Calculated properties

* melt-quenched amorphous InGaZnO₄ (quench rate 270 K/ps), O atom (bonded to 1 In, 1 Ga and 1 Zn; 2.59 Å from the defect) at an O vacancy holding one H (charge -1; as H on metal; the missing O was bonded to 1 In, 1 Ga and 2 Zn; nearest metals Ga at 1.9 Å, Zn at 2.1 Å, In at 2.3 Å, Ga at 2.4 Å and Zn at 2.5 Å): DFT (r2SCAN) (remark: such values missed their lab check; a learned potential made the glass; metals trap two of the electrons, and in HSE06 such forms are almost never as stable as charge +1) oxygen-17 quadrupolar coupling C_Q 4.90 MHz, asymmetry parameter η of the electric field gradient tensor 0.75
* NH₂-terminated α-cristobalite SiO₂(101) surface (4.9 groups per nm²), reaction N-H* + Sn(NMe2)4 → N-Sn(NMe2)3* + HNMe2 (first ligand exchange), slab model with a 1.63 nm² lateral cell: RPBE//r2SCAN+rVV10 (remark: not checked against measurements; the surface is metastable, as it has a lower form) pre-reaction adsorption energy, negative when bound 0.40 eV, reaction energy from separated reactants to separated products 0.33 eV, best-site reaction energy including product desorption, from separated reactants to separated products (best of the sites found) 0.17 eV, energy change from separated reactants to products still adsorbed on the surface 1.32 eV, energy of desorption of the gaseous product -0.99 eV
* Σ3 [11̄0] asymmetric tilt grain boundary with boundary planes (554̄) and (1̄1̄8) in bcc Ta: RPBE (remark: not checked against measurements) work of separation (W_sep) 4.39 J/m²
* gas-phase ion-pair formation e⁻ + Ga(O)Me → GaO⁻ + CH3⁺ + e⁻: CCSD(T)//ωB97X-D3(BJ) (remark: not checked against measurements) thermodynamic threshold energy at 0 K 10.14 eV